Calculated properties

- NaCr2ThO8 in I-4m2, #119: r²SCAN+U shifted to the HSE06 gap ordinary refractive index at 589 nm 2.38, RI at 589 nm (along c) 2.35
- Ca2In3Bi3 in Pmmm: r²SCAN+rVV10 second-order elastic constant C11 63.5 GPa, second-order elastic constant C12 36.1 GPa, second-order elastic constant C13 39.4 GPa, second-order elastic constant C22 51.7 GPa, second-order elastic constant C23 39.3 GPa, second-order elastic constant C33 51.9 GPa
- CsYZnSe3 in Cmcm: r²SCAN+rVV10 average QTAIM atomic volume of Cs 37.4 Å^3, average QTAIM atomic volume of Y 14.9 Å^3, average QTAIM atomic volume of Zn 14.3 Å^3, average QTAIM atomic volume of Se 37.0 Å^3
- Zr4Mn2In5 in P2/m, #10: r²SCAN (remark: metallic, and in good metals electrons carry most of the heat) B/G ratio 1.66, longitudinal elastic wave velocity (v_l) 4.58 km/s, v_t 2.65 km/s, average speed of sound 2.94 km/s, Θ_D 316 K, theoretical minimum κ_L 0.72 W/mK
- UPtSn in P-62m: r²SCAN N(E_F) 0.52 per eV per atom
- SrCu2Au3 in P6/mmm, #191: r²SCAN volume-normalized absorption cross section of a small nanosphere in water (400–700 nm) 29 μm²/μm³, volume-normalized absorption cross section of a small nanosphere in water (700–1350 nm) 4.3 μm²/μm³
- CuIr5S8 in F-43m, #216, 193Ir nuclear gamma resonance (NGR) spectrum: r²SCAN average isomer shift relative to Ir metal -0.50 mm/s
- LaO(NO3) in Pcca: r²SCAN+rVV10 in-plane effective electron mass m*_e,∥ 7.5 m0, electron DOS effective mass 13 m0, effective density of states for electrons at T = 300 K 1.2e+21 per cm³, energy separation between the two lowest conduction bands 0.00 eV, effective hole mass 3.3 m0, in-plane hole mass 3.9 m0
- Ti2Pd9Sn in P4/mmm, #123: r²SCAN N(E_F) including spin-orbit coupling 0.14 per eV per atom
- CsCdFe2Cl8 in P-1: r²SCAN+U+rVV10 formation energy -1.36 eV per atom
- (H3O)C2O2Cl3·5H2O in P-1: r²SCAN+rVV10 formation energy -0.95 eV per atom
- Ag2SnGeS4 in Ama2: r²SCAN Ge NQCC (absolute value) 14.8 MHz, highest nuclear quadrupole resonance frequency of germanium 2.36 MHz
- La2Pd4AlSn3 in P-4m2: r²SCAN hyperbolic spectral bandwidth Δ(ħω) 0.00 eV, mean imaginary part of the interband dielectric function from 800 to 2500 nm 27
- perovskite DyGaO3: r²SCAN mean Bader effective charge Q_B of Dy 2.20 e, mean Bader effective charge Q_B of Ga 1.99 e, mean Bader effective charge Q_B of O -1.40 e
- C10H8Cl2N2O2 in Cc, #9: r²SCAN+rVV10 d_NN(H–N) 1.02 Å, d_NN(C–H) 1.08 Å, d_NN(C–O) 1.23 Å, first-neighbor distance r(C–C) 1.33 Å, d_NN(C–Cl) 1.80 Å
- C14H14Cl2N4Pb in P2/c: r²SCAN+rVV10 mean Bader effective charge Q_B of Pb 1.32 e, mean Bader effective charge Q_B of C 0.24 e, mean Bader effective charge Q_B of N -1.08 e, mean Bader effective charge Q_B of H 0.08 e, mean Bader effective charge Q_B of Cl -0.70 e
- Mg3IrH5 in C2, #5: r²SCAN + SOC VB spin splitting 0.00 meV, conduction band spin-splitting energy 0.00 meV
- Tl3TbTm2Se6 in C2/m: HSE (remark: 4f levels left out) calculated min. direct gap 2.12 eV, calculated band gap including spin-orbit coupling 1.51 eV, calculated min. direct gap (incl. SOC) 1.89 eV
- Ta2Ni21B6 in Fm-3m, #225: r²SCAN principal EFG component V_zz at the Ta site 0.00 ×10²¹ V/m², principal EFG component V_zz at the B site 0.29 ×10²¹ V/m², B-site field-gradient asymmetry parameter 0.00, B NQCC (absolute value) 0.281 MHz, highest nuclear quadrupole resonance frequency of boron 0.141 MHz
- RhVSe4 in P-1, #2: r²SCAN+rVV10 net magnetization 0.13 μ_B/atom
- Ba2BeNpS5 in Cmc21, #36, 237Np nuclear gamma resonance (NGR) spectrum: r²SCAN+rVV10 Np IS vs. NpAl2 -3 mm/s
- CsAcMo2O7 in P4/mmm, #123: r²SCAN+U occupation n_5p per Cs atom 5.9, occupied Cs 5p band center relative to the valence band maximum -8.62 eV, occupation n_6d per Ac atom 1.0, occupied Ac 6d band center relative to the valence band maximum -4.22 eV, occupation n_5f per Ac atom 0.4, occupied Ac 5f band center relative to the valence band maximum -3.76 eV
- ScAm(BO3)2 in R-3, #148: r²SCAN shifted to the HSE06 gap direct absorption onset at α = 1 μm⁻¹ 3.29 eV, calculated excess of the optical onset over the energy gap 0.15 eV, direct absorption onset at α = 10 μm⁻¹ 5.61 eV, 589 nm absorption coefficient due to k-conserving transitions 0.00 per μm, maximum theoretical PV efficiency for a 0.5-micrometer-thick absorber (direct absorption only) 1.7 %
- Sr3PdGa3Ge2 in P-62m, #189: r²SCAN occupation n_4d per Pd atom 9.4, Pd 4d-band center vs. E_F (occupied states) -2.97 eV, occupation n_4s per Ga atom 1.3, Ga 4s-band center vs. E_F (occupied states) -5.93 eV, occupation n_4p per Ga atom 2.3, Ga 4p-band center vs. E_F (occupied states) -2.61 eV
- AlB2-type ThNi2: r²SCAN N(E_F) 1.08 per eV per atom
- ScInS2 in R3m, #160: r²SCAN modulus of rigidity 25.1 GPa, modulus of elasticity in tension 63.4 GPa, Poisson ratio (ν) 0.26, crystallographic density D_x 4.09 g/cm³, incompressibility K 44.3 GPa, universal anisotropy 0.68
- LiPbGaF6 in P312, #149: r²SCAN d_NN(Ga–F) 1.90 Å, d_NN(Li–F) 2.01 Å, d_NN(Pb–F) 2.47 Å
- Mn2Zn3Ga in C2/m, #12: r²SCAN formation energy -0.11 eV per atom
- CaAu7In2Si2 in C2/m: r²SCAN mean Bader effective charge Q_B of Ca 1.51 e, mean Bader effective charge Q_B of Au -0.73 e, mean Bader effective charge Q_B of In 0.75 e, mean Bader effective charge Q_B of Si 1.03 e
- Sr2BiV3O11 in P-1, #2: r²SCAN bandgap pressure coefficient α_P 0.5 meV/GPa, calculated volume deformation potential of the band gap a_V -0.03 eV, calculated hydrostatic deformation potential of the lowest direct gap (dE/d ln V) -0.04 eV, incompressibility K 68.8 GPa
- Y3Ni4Zn2 in C2/m, #12: r²SCAN L* value 80, a* coordinate in CIELAB color space 0.00, CIELAB b* 1, CIELAB chroma 1
- Ba3TiAs4 in Pnma, #62: r²SCAN+rVV10 volume per atom 30.6 Å³ per atom